Computed values

Formula & Symmetry & Case & Functional & Result \\
\hline
ordered Hf$_{0.5}$Zr$_{0.5}$O$_2$ & Pc, monoclinic & substitutional Al on the Hf site adjacent to substitutional Ti on the Hf site, polar orthorhombic polymorph, (001) planes occupied alternately by hafnium and zirconium, defect with net charge -2, electron spin 1/2 and symmetry close to C1 & PBEsol on HSE06 geometries & total spin population on the Al atoms 0.00 electrons; total spin population on the Hf atoms 0.02 electrons; total spin population on the O atoms 0.11 electrons; total spin population on the Ti atoms 0.80 electrons; total spin population on the Zr atoms 0.07 electrons \\
2H-AlN & - & substitutional Ca on the Al site adjacent to substitutional Hf on the Al site, charge state -1, total spin 1/2, approximate point group C1 & PBEsol on HSE06 geometries & total spin population on the Al atoms 0.34 electrons; total spin population on the Ca atoms 0.05 electrons; total spin population on the Hf atoms 0.26 electrons; total spin population on the N atoms 0.35 electrons \\
alpha-Al$_2$O$_3$ & R$\bar{3}$c, rhombohedral & substitutional C on the Al site adjacent to substitutional Y on the Al site, charge state +2, total spin 1/2, approximate point group C1 & HSE06 & total spin population on the Al atoms -0.02 electrons; total spin population on the C atoms 0.00 electrons; total spin population on the O atoms 1.02 electrons; total spin population on the Y atoms 0.00 electrons \\